compound, space group, functional, atomic volume [Å³ per atom]
Al₃TiC, No. 123, r²SCAN, 14
Sn₂CdCa, No. 123, PBEsol, 25